Calculated properties

* K₂TiRuO₆ (space group Fm3̄m): r2SCAN computed band gap Eg 0.00 eV
* Ga₇P₂As₂Sb₃ (space group R3m): PBEsol (remark: without LO-TO splitting) highest phonon wavenumber at q = 0 (without LO–TO splitting) 348 cm-1